Computed values

Formula & Case & Method & Remark & ¹⁷O quadrupolar coupling constant C_Q [MHz] & Electric field gradient asymmetry parameter \\
\hline
InGaZnO4 with an amorphous structure & O atom (bonded to 1 In, 1 Ga and 1 Zn; 3.11 Å from the defect) at an O vacancy holding one H (charge +1; as H on metal; the missing O was bonded to 1 In and 2 Zn; nearest metals Zn at 2.0 Å, In at 2.1 Å, Zn at 2.3 Å, Ga at 2.8 Å and Ga at 3.0 Å) & DFT-r2SCAN & such values missed their lab check; a learned potential made the glass & 5.25 & 0.51 \\